Formula	Space group	Case	Theory	Remark	Result
TaMoSe4	P-6m2, hexagonal	antimony substitutional on tantalum, substituted fraction x = 1/4	MACE-MPA-0 (machine-learned potential)	doubtful: it includes the strain energy of another functional's geometry	substitution energy 3.52 eV
Mo2Ni3P	P63/mmc	(10-10) surface, 12.2 Å film	DFT (PBEsol)	-	electronic density of states near the Fermi level (within about 0.2 eV) 1.077 states/eV per atom
CoNiSi4	C2/m, monoclinic	(100) slab, film 12.3 angstroms in thickness	DFT (PBEsol)	-	mean nearest-neighbour (NN) spacing 2.280 angstrom; film thickness measured between the outermost atomic centers 10.59 angstrom; shortest interatomic distance 2.245 angstrom
Sn2Sb2Se5	Cm	(010) surface, 8.9 Å film	DFT-LDA	doubtful: it includes the strain energy of another functional's geometry	surface energy σ 0.31 J/m2